Compound; Space group; Method; Result
orthorhombic Mg3HfZr2Ir3Al3; #44; HSE06; average volume per atom 16.4 Å³/atom
tetragonal Fe4Pt5; #139; r²SCAN; wavenumber of the lowest-lying optical phonon at the Brillouin zone centre (negative if imaginary) 41.51 1/cm